{"formula": "(001) BaCaSn surface", "sg": "#62", "case": "9.6 Å film", "xc": "GGA-PBEsol", "electron affinity χ [eV]": 2.14}
{"formula": "(110) IrRhGe₄ surface", "sg": "#141", "case": "4.2 Å film", "xc": "HSE12+SOC", "electronic DOS in a window of about ±0.2 eV centered on the Fermi energy [states/eV per atom]": 0.334}
{"formula": "Te₂As₂S", "sg": "#166", "case": "2D form, 3 layers", "xc": "HSE06+D3", "nearest-neighbor distance averaged over all atoms [angstrom]": 2.733, "separation of the outermost nuclei along the surface normal [angstrom]": 25.73, "average layer-to-layer distance [angstrom]": 9.698}
{"formula": "Ti₂PdSi₂", "sg": "#127", "case": "neutral antisite Pd on the Ti sublattice, 30-atom cell", "xc": "MS-B86bl", "remark": "doubtful: the average over energy may be far from the value at the Fermi level itself, and can even change the other way", "electronic DOS in a window of about ±0.4 eV centered on the Fermi energy [states/eV per atom]": 0.556}